Simulation summary

Sr2MgMoO6 [I4/m], element: Sr; r²SCAN+U, harmonic; square root of the one-axis MSD of strontium atoms at 298 K calculated with r²SCAN+U: 0.089 Å